Simulation summary

Formula; Symmetry; Case; Theory; Remark; Valence band maximum below the vacuum level [eV]
trigonal InGaSTe; P-3m1, trigonal; 2D sheet, number of layers: 3; r2SCAN+D3(BJ); doubtful; 5.20
K2MgGeS4; C2; (100) surface, 7.1 Å film; WC; -; 4.45
orthorhombic AlSiP3(001) slab; Pnma, orthorhombic; slab thickness = 12.1 Å; r2SCAN+D3(BJ); -; 5.33
Cs3Ag2Cl3Br2; I4/mmm; (100) surface, 7.7 Å film; DFT-LDA; -; 5.15
trigonal PtSSe; P-3m1, trigonal; 2D sheet, number of layers: 3; r2SCAN+D3(BJ); doubtful; 5.05
trigonal SrAg2Te2(11-20) slab; P-3m1, trigonal; slab thickness = 13.9 Å; r2SCAN+rVV10; -; 4.59
tetragonal In3GaP4(100) slab; I-42m, tetragonal; slab thickness = 11.5 Å; r2SCAN+D3(BJ)-ATM; -; 5.51
hexagonal ZrSeTe; P6_3mc, hexagonal; 2D sheet, number of layers: 2; mBEEF; -; 5.21
triclinic CdAlCl4; P-1, triclinic; 2D sheet, 1-layer-thick film; r2SCAN+D3(BJ); -; 6.59
Al2GeTe; I-42d; (110) surface, 19.0 Å film; SCAN; -; 5.00
tetragonal SrAl2Te4(101) slab; P4/nbm, tetragonal; slab thickness = 7.7 Å; BLYP; -; 5.07
orthorhombic Mg2ZnO3(010) slab; Ama2, orthorhombic; slab thickness = 11.9 Å; r2SCAN meta-GGA; -; 5.81
LaAuS2; R-3m; (10-10) surface, 7.7 Å film; DFT (PBEsol); -; 4.41
W2Mo3S9Se; -; neutral Se-on-S antisite (site 1 of 9) in a sheet, 30-atom cell; DFT (PBEsol); doubtful; 5.63
tetragonal RaZnPF(101) slab; P4/nmm, tetragonal; slab thickness = 7.6 Å; r2SCAN+D4; -; 4.14
orthorhombic K2AgVS4(010) slab; Fddd, orthorhombic; slab thickness = 6.4 Å; HSE06 hybrid DFT; -; 5.30
KIrS2; -; (11-20) film, about 11 Å thick (on the ordered crystal's own axes), with Ag for the outermost K; DFT (PBEsol); -; 5.06
HfSnPtS6; -; 2D sheet; HSE06 hybrid DFT; -; 7.20
HfZrS6; -; 2D sheet; DFT-LDA; doubtful; 6.05
orthorhombic InTaO4 (indium tantalate); Cmmm, orthorhombic; (100) surface, slab thickness = 16.9 Å; DFT-LDA; -; 7.07
trigonal CoPt2O6(10-11) slab; P-31m, trigonal; slab thickness = 12.0 Å; HSE06 hybrid DFT; -; 5.94
orthorhombic MgCd2O3(100) slab; Cmc2_1, orthorhombic; slab thickness = 5.3 Å; sX-LDA; -; 6.38
orthorhombic BaCaCdAs2(100) slab; Cmc2_1, orthorhombic; slab thickness = 6.6 Å; TM; -; 3.75
rhombohedral MgPb3S4(11-20) slab; R-3m, rhombohedral; slab thickness = 6.1 Å; HSE06 hybrid DFT; -; 5.00